DFT results

compound; space group; case; theory; result
Au4 Mg1 Y1 Zn2; -; (11-20)-oriented slab, t ≈ 9 Å, outermost Au atoms replaced with Cd; HISS; electronic density of states near the Fermi level (within about 0.2 eV) 0.319 states/eV per atom
monoclinic Al1 Ba2 Zn2; C2/m; (010) surface, 4.9 Å slab; DFT (PBEsol); work function 2.29 eV